First-principles data

PBE run on FeNiB₂ [I4̄m2, tetragonal], -1.2% biaxial strain in the (001) plane finished: mean atomic volume = 7.9 Å3/atom